Computed values

## CrRuPt4 [Pmmm]
GGA-PBEsol results
compression modulus: 278 GPa

## Mn2BeAl [F-43m]
r²SCAN results
compression modulus: 94 GPa

## K3AlTa4Si2O17 [C2/m]
r²SCAN results
compression modulus: 220 GPa

## Ba2Mn2Ni8Be5SiAs4 [I4/mmm]
r²SCAN results
compression modulus: 96 GPa

## Cd3In4Se9 [C2]
r²SCAN+rVV10 results
compression modulus: 35 GPa

## Co3B7O13Br [Cc]
r²SCAN results
compression modulus: 147 GPa

## Nb2MnB4 [Immm]
r²SCAN results
compression modulus: 234 GPa

## Nb6WBi [Pm-3]
r²SCAN results
compression modulus: 184 GPa

## InVMo2Se6 [P3m1]
r²SCAN results
compression modulus: 34 GPa

## MoCo2Pt [I-4m2]
r²SCAN results
compression modulus: 234 GPa

## Lu2BeO4 [Fd-3m]
r²SCAN results
compression modulus: 144 GPa

## Nb4Mn6BeZn [P-3m1]
r²SCAN results
compression modulus: 103 GPa